NbSnS2Se2 (P-6m2, No. 187) (external pressure of 0.5 GPa) was studied in HSE06+D3(BJ), where its density of states within about 0.2 eV of the Fermi level equals 0.433 states/eV per atom. rock-salt GeC (Fm-3m, No. 225) was studied in PBEsol+SOC, where its density of states within about 0.2 eV of the Fermi level equals 0.421 states/eV per atom and its mean Fermi velocity equals 6.921 10⁵ m/s. Within DFT-r2SCAN, Li2Pb (Cmcm) is found to have a density of states within about 0.2 eV of the Fermi level of 0.248 states/eV per atom. Within DFT (LDA), LaScCu2 (P4/mmm, No. 123) is found to have a density of states within about 0.2 eV of the Fermi level of 0.898 states/eV per atom and a mean Fermi velocity of 3.849 10⁵ m/s. Within OFR2, Pt4Cd (R-3m) is found to have a density of states within about 0.2 eV of the Fermi level of 1.210 states/eV per atom. Within DFT (LDA), CaYIr4 (F-43m, No. 216) is found to have a density of states within about 0.2 eV of the Fermi level of 0.903 states/eV per atom. Within optPBE-vdW, Au4InSn3 (Pmm2, No. 25) is found to have a density of states within about 0.2 eV of the Fermi level of 0.368 states/eV per atom. Within vdW-DF2, NiV (Pm-3m, No. 221) (lattice parameters set to MoV values) is found to have a density of states within about 0.2 eV of the Fermi level of 1.696 states/eV per atom, a mean Fermi velocity of 2.602 10⁵ m/s, a spin polarisation near the Fermi level of 24.65 % and a largest spin moment on one atom of 1.468 μB.